Calculated properties

We ran rigid-ion Morse (force field) on Ba1 O6 Sr1 Ti2 (Pmm2, orthorhombic) (+1% (100) biaxial strain, out-of-plane dimension fixed) (remark: doubtful) and found that its total energy per atom referenced to zero strain is 2.679 meV/atom and its half-trace of the in-plane stress tensor (compression negative) is 3.390 GPa.

We ran SevenNet-0 (machine-learned potential) on Sc2InAlGaN5 (Cm) (-1.5% biaxial strain in the (001) plane) and found that its total energy per atom referenced to zero strain is 5.703 meV/atom and its half-trace of the in-plane stress tensor (compression negative) is -5.615 GPa.

When Al1 Ga1 N4 Sc2 (Cm, monoclinic) ((001) in-plane biaxial strain of -3%) is calculated with PBE, the total energy per atom referenced to zero strain is 24.98 meV/atom and the half-trace of the in-plane stress tensor (compression negative) is -12.85 GPa.

When hexagonal InN ((10-10) in-plane biaxial strain of -3%) is calculated with AM05, the total energy per atom referenced to zero strain is 17.56 meV/atom and the half-trace of the in-plane stress tensor (compression negative) is -5.970 GPa.

We ran PET-OMAD-S (machine-learned potential) on Al1 Ga2 P3 (Imm2, orthorhombic) (strained +6.75% in shear between [001] and [100]) and found that its total energy per atom referenced to zero strain is 16.56 meV/atom and its shear stress is 3.877 GPa.

When SnPbZrNbO6 (Imm2) (+3% uniaxial strain along [100], other dimensions held) is calculated with SevenNet-l3i5 (machine-learned potential), the total energy per atom referenced to zero strain is 7.320 meV/atom and the uniaxial stress σ (positive in tension) is 5.232 GPa.

We ran PBE on O4 Se2 Ti3 (C2, monoclinic) ((001) in-plane biaxial strain of -3%) and found that its total energy per atom referenced to zero strain is 6.001 meV/atom and its half-trace of the in-plane stress tensor (compression negative) is -1.213 GPa.

We ran PBE on Li1 Na1 Nb1 O6 Ta1 (R3, rhombohedral) (+3.6% strain along [0001], no Poisson relaxation) and found that its total energy per atom referenced to zero strain is 0.736 meV/atom and its uniaxial stress σ (positive in tension) is 0.818 GPa.

We ran PBEsol on B20 FeSi (uniaxial strain ε = -0.8% along [111]) and found that its total energy per atom referenced to zero strain is 0.898 meV/atom and its uniaxial stress σ (positive in tension) is -3.277 GPa.

We ran PET-OMat-S (machine-learned potential) on CoNi3Ge4 (Pm) (-2.4% biaxial strain in the (001) plane) and found that its total energy per atom referenced to zero strain is 10.52 meV/atom and its half-trace of the in-plane stress tensor (compression negative) is -5.074 GPa.

We ran rigid-ion Morse (force field) on Mg2 O6 Si1 Ti1 (R3, rhombohedral) (uniaxial strain ε = -1.2% along [11-20]) and found that its total energy per atom referenced to zero strain is 1.200 meV/atom and its uniaxial stress σ (positive in tension) is -3.373 GPa.

When As1 Cl3 (P2_12_12_1, orthorhombic) (uniaxial strain ε = -1% along [001]) is calculated with r2SCAN+D3(BJ), the total energy per atom referenced to zero strain is 0.266 meV/atom and the uniaxial stress σ (positive in tension) is -0.180 GPa.

We ran PBEsol on O6 Sn1 Sr2 Zr1 (I4/m, tetragonal) (-2.4% (100) biaxial strain, out-of-plane dimension fixed) (remark: doubtful) and found that its total energy per atom referenced to zero strain is 21.12 meV/atom.

When K3 Rb1 Se1 Te4 (Imm2, orthorhombic) ((001) in-plane biaxial strain of -1%) is calculated with PET-OMat-S (machine-learned potential), the total energy per atom referenced to zero strain is 0.695 meV/atom and the half-trace of the in-plane stress tensor (compression negative) is -0.261 GPa.

When PtNi3SiGe3 (Pm) (-3% biaxial strain in the (001) plane) is calculated with MACE-MPA-0 (machine-learned potential), the total energy per atom referenced to zero strain is 16.58 meV/atom and the half-trace of the in-plane stress tensor (compression negative) is -6.347 GPa.

We ran rev-vdW-DF2 on Ge2 Sc2 Te5 (P-3m1, trigonal) (-2.25% (0001) biaxial strain, out-of-plane dimension fixed) and found that its total energy per atom referenced to zero strain is 9.632 meV/atom and its half-trace of the in-plane stress tensor (compression negative) is -2.473 GPa.

We ran PBEsol on Pd1 Sb2 (C2/c, monoclinic) ((001) in-plane biaxial strain of -3.6%) and found that its total energy per atom referenced to zero strain is 22.24 meV/atom and its half-trace of the in-plane stress tensor (compression negative) is -3.823 GPa.

We ran PBEsol on pre-perovskite PbTiO3 (I4/m, tetragonal) (+3.6% (001) biaxial strain, out-of-plane dimension fixed) and found that its total energy per atom referenced to zero strain is 11.17 meV/atom and its half-trace of the in-plane stress tensor (compression negative) is 3.222 GPa.

When WSSe (P-3m1) (-2% biaxial strain in the (0001) plane) is calculated with PET-MAD-S 1.6+D3(BJ) (machine-learned potential), the total energy per atom referenced to zero strain is 13.29 meV/atom and the half-trace of the in-plane stress tensor (compression negative) is -5.607 GPa.

We ran PBE on a two-dimensional (2D) nanosheet of Bi1 Sb1 Sn1 Te4 (+3% in-plane biaxial strain) and found that its total energy per atom referenced to zero strain is 11.73 meV/atom and its mean in-plane 2D stress (positive = tensile) is 2.514 N/m.

We ran r2SCAN on B1 AgCl (strained +3.38% in shear between [110] and [001]) and found that its total energy per atom referenced to zero strain is 0.422 meV/atom and its shear stress is 0.184 GPa.

When BaSe3 (P-421m) (+3% uniaxial strain along [100]) is calculated with PBEsol, the total energy per atom referenced to zero strain is 2.562 meV/atom and the uniaxial stress σ (positive in tension) is 1.013 GPa.

We ran PBE on w-BN (P6_3mc, hexagonal) ((10-10) in-plane biaxial strain of +1%) and found that its total energy per atom referenced to zero strain is 3.655 meV/atom and its half-trace of the in-plane stress tensor (compression negative) is 9.607 GPa.

When N2 Sc1 Y1 (C2/m, monoclinic) ((001) in-plane biaxial strain of +1%) is calculated with PBEsol, the total energy per atom referenced to zero strain is 3.068 meV/atom and the half-trace of the in-plane stress tensor (compression negative) is 3.946 GPa.